DFT results

crystal	symmetry	system	method	result
Sb2Se2Te	R3m	-	HSE06	calculated width of the largest electronic gap close to EF 0.623 eV; calculated gap between the highest occupied and lowest unoccupied levels 0.623 eV
nickel trialuminide (NiAl₃)	Pmmm	point defect Ni_Al⁰ (next to 10 Al and 2 Ni), 32-atom cell	r²SCAN	DOS near EF (about ±0.4 eV) 0.364 states/eV per atom
RhKSeS	C2/m	-	HSE06	ΔHf -0.94 eV/atom
Ru₅VSc₄	P4/mmm	point defect Vac_Ru⁰ (site 1 of 3), 40-atom cell	HSE06	DOS near EF (about ±0.4 eV) 0.393 states/eV per atom